First-principles data

single Mo adatom on Si-substituted Ta(110) (Si in 1/4 of the top layer) by r2SCAN+rVV10 (remark: not checked against measurements; the added element's arrangement is assumed) => hopping diffusion barrier in the easiest direction 1.802 eV
Pd adatom on bare GaN(10-10) by HSE06//r2SCAN+rVV10 (remark: the same calculation in r2SCAN+rVV10 missed its lab check on barriers) => hopping diffusion barrier in the easiest direction 0.515 eV, hopping diffusion barrier in the second easiest direction 0.702 eV
a single Cu adatom on Mo(110) with Ge in a quarter of its top layer by RPBE (remark: not checked against measurements; the added element's arrangement is assumed) => hopping diffusion barrier in the easiest direction 0.461 eV, barrier for exchange with a surface atom 0.791 eV
isolated Co_ad on Cu(111) (biaxial tension, ε = 3%) by RPBE (remark: not checked against measurements) => hopping diffusion barrier in the easiest direction 0.046 eV
Cu monomer on a monolayer of Ag strained pseudomorphically to W(110) by RPBE (remark: not checked against measurements; the clean slab's structure differs between functionals; the added element's arrangement is assumed) => hopping diffusion barrier in the easiest direction 0.250 eV, barrier for exchange with a surface atom 0.510 eV
single Cu adatom on diamond(111), with one H on each top C atom by r2SCAN+rVV10 (remark: this method missed its lab check on barriers; a lower site between the capping atoms may have been missed; the search for paths was incomplete) => hopping diffusion barrier in the easiest direction 0.011 eV
Ru adatom (single) on Ru(0001), top layer Ru_3Mn in composition by RPBE (remark: not checked against measurements; the added element's arrangement is assumed) => hopping diffusion barrier in the easiest direction 0.749 eV
a single Ni adatom on one layer of pseudomorphic Ni on Co(0001) by RPBE (remark: not checked against measurements; the added element's arrangement is assumed) => hopping diffusion barrier in the easiest direction 0.092 eV
isolated Al adatom on H-passivated Si(111) with one H per top-layer Si atom by HSE06//r2SCAN+rVV10 (remark: the same calculation in r2SCAN+rVV10 missed its lab check on barriers; the adatom is only metastable, as it can react with the surface; the program warned about an electronic state) => hopping diffusion barrier in the easiest direction 0.059 eV
single Rh adatom on a MoS2 monolayer by HSE06//r2SCAN+rVV10 (remark: the same calculation in r2SCAN+rVV10 missed its lab check on barriers) => hopping diffusion barrier in the easiest direction 0.666 eV
isolated Mo_ad on Rh(111) (biaxial tension, ε = 3%) by r2SCAN+rVV10 (remark: not checked against measurements; the slab's magnetism may be an artefact) => hopping diffusion barrier in the easiest direction 0.473 eV